First-principles data

Calculations on Cd2Mg3O5 (I-4m2) with GGA-PBEsol yield an electron effective mass of 0.24 m_e.
With GGA-PBE, we obtain for In<sub>2</sub>BiYO<sub>6</sub> (P-3m1, trigonal) (biaxially strained by +4.5% in the (0001) plane, cell otherwise fixed) a theoretical smallest direct gap of 2.063 eV.
With PBE+U, we obtain for Ti<sub>4</sub>Cr<sub>2</sub>O<sub>11</sub> (C2/m, monoclinic) a lattice constant a of 15.05 Å, a lattice constant b of 3.478 Å, a lattice constant c of 10.20 Å and a β of the conventional cell of 130.1 °.
Calculations on ZnCd<sub>3</sub>Se<sub>2</sub>Te<sub>2</sub> (P3m1, trigonal) (-1.5% axial strain in the [0001] direction) with GGA-PBE yield a volume of 31.2 Å³/atom.